First-principles data

Within vdW-DF2, AlH3(NEtMe2) adsorbed on bare Cu(111) (coverage 1.14 per nm², intact) (remark: at best metastable, as a reacted form is lower in r2SCAN+rVV10) is found to have a shortest bond from adsorbate H to surface Cu of 1.73 Å.